{"formula": "C16H15BrN2S2", "sg": "P-1", "xc": "r²SCAN+rVV10 shifted to the HSE06 gap", "index of refraction at 22° to the b-axis for a wavelength of 589 nm": 1.62, "refractive index at 589 nm in a direction 6° from the a axis": 2.00, "n (λ = 589 nm, E at 29° to c)": 2.25}
{"formula": "Gd3Co3Ga", "sg": "Cmcm", "xc": "r2SCAN meta-GGA", "Gd 5d orbital occupancy per atom": 2.2, "EF-referenced center of mass of the occupied Gd 5d partial DOS [eV]": -2.04, "Gd 4f orbital occupancy per atom": 7.0, "EF-referenced center of mass of the occupied Gd 4f partial DOS [eV]": -5.29, "Co 3d orbital occupancy per atom": 7.8, "EF-referenced center of mass of the occupied Co 3d partial DOS [eV]": -2.23}
{"formula": "C18H10S2", "sg": "P21/c", "xc": "r²SCAN+rVV10", "electron effective mass m* [m₀]": 6.00}
{"formula": "Ra4 S6 U1", "sg": "R-3c", "xc": "r²SCAN+rVV10", "zz component of the S electric-field-gradient tensor in its principal axis system [×10²¹ V/m²]": 1.16, "quadrupole asymmetry parameter for sulfur": 0.68, "magnitude of the S quadrupole coupling constant [MHz]": 1.95, "highest-frequency S NQR line [MHz]": 1.05}
{"formula": "Y3AuC", "sg": "Pnma", "xc": "r2SCAN meta-GGA", "E_form [eV per atom]": -0.64}
{"formula": "Pd12AlSn3", "sg": "P4/mmm", "xc": "r2SCAN meta-GGA", "ρλ figure of merit along the worst transport axis [×10⁻¹⁶ Ω m²]": 21.9}
{"formula": "ZnSeO3", "sg": "Pbca", "xc": "r2SCAN meta-GGA", "C11 [GPa]": 112, "C12 [GPa]": 79.7, "C13 [GPa]": 22.7, "C22 [GPa]": 166, "C23 [GPa]": 39.5, "C33 [GPa]": 53.8}
{"formula": "Mn1 Ni1 P2 Y1", "sg": "I-4m2", "xc": "r2SCAN meta-GGA", "shear elastic modulus [GPa]": 64.2, "Young's modulus E [GPa]": 161, "Poisson's ratio ν": 0.25, "mass per unit volume [g/cm3]": 5.92, "bulk modulus [GPa]": 104, "universal anisotropy index A^U": 0.43}
{"formula": "Cu1 Rh4 Zr3", "sg": "Pmmm", "xc": "r2SCAN meta-GGA", "bulk elastic modulus [GPa]": 185}
{"formula": "Cl6 Cs1 Rb1 Zr1", "sg": "P-31c", "xc": "r²SCAN+rVV10", "hole effective mass in the ab plane [m₀]": 11, "c-axis hole effective mass [m₀]": 3.0}
{"formula": "Ac2 Ce3 La1 N6", "sg": "C2/m", "xc": "r2SCAN meta-GGA", "E_form [eV per atom]": -1.52}
{"formula": "Br3 Ce1 Cl1", "sg": "C2/m", "xc": "r²SCAN+rVV10", "hole density-of-states effective mass [m₀]": 4.0, "effective valence band density of states (300 K) [cm⁻³]": 2e+20, "energy separation between the two highest valence bands [eV]": 0.02}